Calculated properties

rhombohedral lithium hexafluoroantimonate(V) (space group R-3, rhombohedral) by r2SCAN, with faces that PET-OMat relaxed and DFT didn't -> E_f of a 5 nm particle (ML-relaxed slabs, no DFT relaxation) -2.729 eV atom⁻¹
scheelite-type barium tungsten oxide by r2SCAN, with faces that PET-OMat relaxed and DFT didn't -> E_f of a 5 nm particle (ML-relaxed slabs, no DFT relaxation) -2.822 eV atom⁻¹
scheelite-type yttrium vanadate by r2SCAN, with faces that PET-OMat relaxed and DFT didn't -> E_f of a 5 nm particle (ML-relaxed slabs, no DFT relaxation) -3.198 eV atom⁻¹
β-trilithium phosphate (space group Pmn2_1, orthorhombic) by r2SCAN+rVV10, with faces that PET-OMat relaxed and DFT didn't -> E_f of a 5 nm particle (ML-relaxed slabs, no DFT relaxation) -2.573 eV atom⁻¹
monoclinic YNb2N4 (space group C2/m, monoclinic) by r2SCAN, with faces that PET-OMat relaxed and DFT didn't -> E_f of a 5 nm particle (ML-relaxed slabs, no DFT relaxation) -1.257 eV atom⁻¹
monoclinic ZnRhF5 (space group C2/c, monoclinic) by r2SCAN, with faces that PET-OMat relaxed and DFT didn't -> E_f of a 5 nm particle (ML-relaxed slabs, no DFT relaxation) -2.017 eV atom⁻¹
rhombohedral ordered Ga0.5Al0.5F3 (space group R-3, rhombohedral) by r2SCAN, with faces that PET-OMat relaxed and DFT didn't -> E_f of a 5 nm particle (ML-relaxed slabs, no DFT relaxation) -3.315 eV atom⁻¹
tetragonal Ni3Cu2Be4Zn2 (space group I4/mmm, tetragonal) by r2SCAN, with faces that PET-OMat relaxed and DFT didn't -> E_f of a 5 nm particle (ML-relaxed slabs, no DFT relaxation) -0.168 eV atom⁻¹
tetragonal CsTl2TaTe4 (space group I-42m, tetragonal), face: (0 0 1) by r2SCAN+rVV10, with faces that PET-OMat relaxed and DFT didn't -> E_f of a 5 nm particle (ML-relaxed slabs, no DFT relaxation) -0.557 eV atom⁻¹
trigonal lithium hexafluorohafnate (space group P-31m, trigonal) by r2SCAN, with faces that PET-OMat relaxed and DFT didn't -> E_f of a 5 nm particle (ML-relaxed slabs, no DFT relaxation) -3.711 eV atom⁻¹
rhombohedral KTa(BO3)2 (space group R-3, rhombohedral) by r2SCAN, with faces that PET-OMat relaxed and DFT didn't -> E_f of a 5 nm particle (ML-relaxed slabs, no DFT relaxation) -2.701 eV atom⁻¹
HfTiNi2P2 (space group Pmn21), face: (1 2 0) by r2SCAN, with faces that PET-OMat relaxed and DFT didn't -> E_f of a 5 nm particle (ML-relaxed slabs, no DFT relaxation) -0.942 eV atom⁻¹